Simulation summary

| crystal | symmetry | system | theory | remark | result |
|---|---|---|---|---|---|
| tetragonal Ba3CaTe4 | P4/mmm, #123 | - | mTASK | - | hole mass (harmonic mean over directions) 0.532 m_e |
| orthorhombic Ga2Al3P3As2 | Imm2, #44 | pressurized to 3 GPa | r²SCAN | - | lattice constant a 3.880 Å; lattice constant b 19.40 Å; lattice constant c 5.486 Å; density 3.726 g/cm³; mean distance to the nearest neighbour 2.357 Å; shortest distance from Al to its first shell of neighbours 2.349 Å |
| PbPtWO6 | P312 | - | PET-OMAD-S (machine-learned potential) | without LO-TO splitting | highest zone-center phonon 753 cm⁻¹ |
| Sr2STe | R3m | - | PET-OMat-S (machine-learned potential) | - | volume 32.9 Å³ per atom |